Calculated properties

Calculations on V4MoRu3 (Pmmm) with r²SCAN yield a V 3d electron count per atom (filled states) of 3.8, a band center ε_3d − EF of occupied V states of -2.64 eV, a Mo 4d electron count per atom (filled states) of 5.4, a band center ε_4d − EF of occupied Mo states of -2.80 eV, a Ru 4d electron count per atom (filled states) of 7.3 and a band center ε_4d − EF of occupied Ru states of -3.52 eV.

With r2SCAN shifted to the HSE06 gap, we obtain for K2Pd(OH)6 (R-3) a refractive index extrapolated to infinite wavelength of 1.82, an ε∞ of 3.33, a n(589 nm) of 1.88, an optical birefringence (λ → ∞) of 0.046, a birefringence value (Δn) at λ = 589 nm of 0.054 and an Abbe's number of 22.

With r²SCAN, we obtain for BaAg2In6 (P4/mmm) a Ba-site Vzz of 2.51 ×10²¹ V/m², a (Vxx − Vyy)/Vzz at the Ba site of 0.00, an absolute value of eQV_zz/h at the barium nucleus of 14.3 MHz, a highest Ba NQR frequency of 7.17 MHz, an Ag-site Vzz of -1.91 ×10²¹ V/m² and a (Vxx − Vyy)/Vzz at the Ag site of 0.00.

With r²SCAN, we obtain for AgAu2Zn (Immm) a density of states at the Fermi level of 0.29 per eV per atom.

Calculations on La2FeC4 (Ibam) with r2SCAN + SOC yield a MCA constant of 0.62 MJ/m³ and a magnetic anisotropy energy (MAE) of 0.42 meV per magnetic atom.

Calculations on Y2Mo4Ga3C3 (C2/c) with r²SCAN yield a ρλ figure of merit along the worst transport axis of 35.2 ×10⁻¹⁶ Ω m².

With HSE, we obtain for Na2Ag2ThS4 (C2/m) a theoretical band gap Eg of 2.57 eV.

Calculations on hafnium(IV) nitride (Pnma) with r²SCAN yield an electron density-of-states effective mass of 0.75 m_e, an effective density of states in the conduction band at 300 K of 1.6e+19 per cm³, a CB1–CB2 separation of 0.14 eV, a hole effective mass mp* of 0.73 m_e, a m*_DOS,h of 0.73 m_e and a 300 K effective density of valence-band states NV of 1.6e+19 per cm³.

Calculations on ZrIr6Zn5 (Cmmm) with r²SCAN yield a V/N of 14.2 Å3/atom.

With r²SCAN, we obtain for La3Mg4Ge4 (Immm) a L* (CIELAB colour) of 73, a colour parameter a* of -1, a b* (CIELAB color) of -4 and a metric chroma C*ab of 4.

With r²SCAN, we obtain for Hf6C4P (Cmcm) a ρλ figure of merit along the worst transport axis of 101 ×10⁻¹⁶ Ω m².

With r2SCAN+rVV10, we obtain for ordered SrBr0.5Cl1.5 (Amm2) a Br 4p electron count per atom (filled states) of 5.8, a VBM-referenced center of mass of the occupied Br 4p partial DOS of -0.68 eV, a Cl 3p electron count per atom (filled states) of 5.8 and a VBM-referenced center of mass of the occupied Cl 3p partial DOS of -1.40 eV.

With r2SCAN+rVV10 shifted to the HSE06 gap, we obtain for K3Ag3CdBr8 (R-3m) a refractive index extrapolated to infinite wavelength of 1.85, an ε∞ of 3.42, a n(589 nm) of 1.89, an optical birefringence (λ → ∞) of 0.027, a birefringence value (Δn) at λ = 589 nm of 0.031 and an Abbe's number of 29.

Calculations on NbRh4In3 (I4/mmm) with r²SCAN yield a Nb-site Vzz of 0.31 ×10²¹ V/m², a (Vxx − Vyy)/Vzz at the Nb site of 0.00, an absolute value of eQV_zz/h at the niobium nucleus of 2.40 MHz, a highest Nb NQR frequency of 0.400 MHz, a Rh-site Vzz of -0.56 ×10²¹ V/m² and a (Vxx − Vyy)/Vzz at the Rh site of 0.78.

With r²SCAN, we obtain for RhAu4 (I4/m) a Rh 4d electron count per atom (filled states) of 8.6, a band center ε_4d − EF of occupied Rh states of -1.45 eV, an Au 5d electron count per atom (filled states) of 9.7 and a band center ε_5d − EF of occupied Au states of -4.26 eV.

Calculations on C7H5LaO7S (P-1) with r2SCAN+rVV10 yield an average Bader volume of La of 17.9 Å³, an average Bader volume of H of 4.9 Å³, an average Bader volume of C of 9.8 Å³, an average Bader volume of O of 15.8 Å³ and an average Bader volume of S of 5.2 Å³.

With r2SCAN+rVV10, we obtain for C18H14N4 (P-1) a ratio of bulk to shear moduli (K/G) of 2.32, a longitudinal speed of sound of 4.08 km s⁻¹, a transverse sound velocity of 2.14 km s⁻¹, an average sound velocity of 2.39 km s⁻¹, a TD of 336 K and a κph,min of 1.0 W/m·K.

With r²SCAN, we obtain for La2ScAlS6 (P21/c) a convex hull distance ΔE_hull of 28 meV atom⁻¹, an atomisation energy per atom of 5.45 eV atom⁻¹ and a density ρ of 4.14 g/cm^3.

Calculations on La2Ni4GaSi3 (P-4m2) with r²SCAN yield a distance between the nearest nickel and silicon atoms of 2.36 Å, a distance between the nearest nickel and gallium atoms of 2.42 Å and a distance between the nearest lanthanum and nickel atoms of 3.13 Å.

With r²SCAN, we obtain for L12 Ni3Cu a L* (CIELAB colour) of 84, a colour parameter a* of 2, a b* (CIELAB color) of 4 and a metric chroma C*ab of 4.

With r²SCAN, we obtain for MgVTeO6 (P-31c) a site-resolved magnetic moment (V) of 0.78 μ_B.

Calculations on CaTeF6 (Fm-3m) with r²SCAN yield a convex hull distance ΔE_hull of 105 meV atom⁻¹, an atomisation energy per atom of 4.08 eV atom⁻¹, a density ρ of 2.88 g/cm^3 and a ΔHf (incl. SOC) of -2.870 eV atom⁻¹.

With r²SCAN, we obtain for Rh7Ir2 (P-31m) an interband imaginary permittivity ε″ at 3 eV of 16 and an interband imaginary permittivity ε″ at 5 eV of 4.0.

With r²SCAN, we obtain for Mg3PdBi (P21/m) an average Bader volume of Mg of 7.7 Å³, an average Bader volume of Pd of 38.1 Å³ and an average Bader volume of Bi of 47.9 Å³.

Calculations on CsK2AgBr4 (Cmcm) with r2SCAN+rVV10 yield an average electron effective mass of 0.45 m_e.

With r²SCAN, we obtain for LuNiGa4 (Cmcm) an absolute value of eQV_zz/h at the nickel nucleus of 6.66 MHz and a highest Ni NQR frequency of 3.46 MHz.

Calculations on ScTi2Co9 (R-3m) with r²SCAN yield a saturation magnetization of 0.86 T and a degree of spin polarisation at the Fermi energy of -49 %.

Calculations on β-Cu2P2O7 (C2/m) with r²SCAN yield a ratio of bulk to shear moduli (K/G) of 2.09, a longitudinal speed of sound of 6.42 km s⁻¹, a transverse sound velocity of 3.47 km s⁻¹, an average sound velocity of 3.87 km s⁻¹, a TD of 517 K and a κph,min of 1.5 W/m·K.

Calculations on BaAgSb (P-6m2) with HSE yield a theoretical minimum vertical gap between the valence and conduction bands of 1.42 eV, a theoretical Eg^SOC of 0.19 eV and a theoretical SOC-corrected minimum direct gap of 1.30 eV.

Calculations on Nb3V8Ru (R3m) with r²SCAN yield an optical dielectric constant (real part, 633 nm) of -1.2 and an imaginary part of the dielectric constant at a wavelength of 633 nm of 37.

Calculations on Cd2SnSiAs4 (I-42m) with r2SCAN+rVV10 yield an average Bader volume of Cd of 22.6 Å³, an average Bader volume of Sn of 25.4 Å³, an average Bader volume of Si of 14.2 Å³ and an average Bader volume of As of 30.3 Å³.

Calculations on Fr2Sn(NH2)6 (P-3) with r²SCAN yield an absolute value of eQV_zz/h at the nitrogen nucleus of 3.28 MHz and a highest N NQR frequency of 3.00 MHz.